First-principles data

Within DFT-PBEsol, HfWO5 (space group Pmc21) is found to have a volume of 19.2 Å³/atom.